When strontium hexafluoroplumbate [R-3] (on the lattice of BaPbF6) is calculated with r²SCAN, the calculated minimum vertical band gap is 3.662 eV.